Simulation summary

Q: What does r2SCAN+rVV10 give for a neutral Cr antisite on the Ni site (next to 4 Cr and 8 Ni) in CrFeNi₆ (P4/mmm) (32-atom cell, from the pure elements)?
A: The defect formation energy is 0.90 eV.

Task: estimate the DFT (PBEsol) result for a neutral La antisite on the Hg site in LaHg₂Tl (Fm3̄m) (32-atom cell, from the pure elements).
Answer: defect formation energy 0.92 eV

Task: estimate the r2SCAN+D3(BJ) result for a neutral In interstitial in InAl6P7 (I-4m2) (28-atom cell, from the pure elements).
Answer: defect formation energy 4.27 eV

Task: estimate the r2SCAN+SOC result for a neutral Al-on-Zr antisite (15-fold site) in Zr3AlS (Cmcm) (30-atom cell, from the pure elements) (remark: doubtful: it includes the strain energy of another functional's geometry).
Answer: defect formation energy 1.86 eV

Task: estimate the r2SCAN meta-GGA result for a neutral Ag-site vacancy (site 2 of 2) in VPd₁₂Ag₃ (P4/mmm) (32-atom cell, from the pure elements).
Answer: defect formation energy 1.46 eV

Q: What does r2SCAN meta-GGA give for the neutral O self-interstitial in Sc₄CdZnO₈ (F4̄3m) (28-atom cell, from the pure elements)?
A: The defect formation energy is 1.41 eV.

Q: What does vdW-DF3-opt2 give for a neutral Zr-site vacancy in Zr₂Nb₂C₃ (R3̄m) (28-atom cell, from the pure elements) (remark: doubtful: it includes the strain energy of another functional's geometry)?
A: The defect formation energy is 3.91 eV.

Task: estimate the HSE06 hybrid DFT result for the neutral Sb self-interstitial in In₇AsSb₆ (I4̄m2) (28-atom cell, from the pure elements) (remark: doubtful: it includes the strain energy of another functional's geometry).
Answer: defect formation energy 2.76 eV

Task: estimate the r2SCAN meta-GGA result for a neutral B interstitial in WB2 (R-3m) (36-atom cell, B-rich).
Answer: defect formation energy 1.72 eV

Task: estimate the r2SCAN meta-GGA result for a neutral H interstitial defect in Sr₂Pd₆BSi (C2/m) (30-atom cell, from the pure elements).
Answer: defect formation energy 0.14 eV

Q: What does BEEF-vdW give for a neutral Lu-site vacancy in a sheet of LuScS₂Br₂ (36-atom cell, from the pure elements) (remark: doubtful: it includes the strain energy of another functional's geometry)?
A: The defect formation energy is 9.17 eV.

Q: What does vdW-DF3-opt1 give for a neutral Sn-site vacancy (site 7 of 7) in ordered Sn₀.₄₃₇₅Ge₀.₅₆₂₅ (P3m1) (48-atom cell, Ge-rich) (remark: doubtful: it includes the strain energy of another functional's geometry)?
A: The defect formation energy is 1.87 eV.

Q: What does HSE06 hybrid DFT give for a neutral O-site vacancy in CaMoO₄ (I4₁/amd) (48-atom cell, from the pure elements) (remark: doubtful: it includes the strain energy of another functional's geometry)?
A: The defect formation energy is 4.87 eV.

Task: estimate the rev-vdW-DF2 result for a neutral In-site vacancy (site 2 of 2) in Cu₄In₃AlO₈ (P3̄m1) (48-atom cell, from the pure elements) (remark: doubtful: it includes the strain energy of another functional's geometry).
Answer: defect formation energy 6.02 eV

Q: What does r2SCAN meta-GGA give for a neutral H interstitial defect in Ta₃Nb₅As₃P₅ (Cm) (32-atom cell, from the pure elements)?
A: The defect formation energy is -0.12 eV.

Task: estimate the HSE06 hybrid DFT result for a neutral Te-site vacancy (site 5 of 5) in CdHg₅SeTe₅ (P1) (24-atom cell, from the pure elements) (remark: doubtful: it includes the strain energy of another functional's geometry).
Answer: defect formation energy 1.17 eV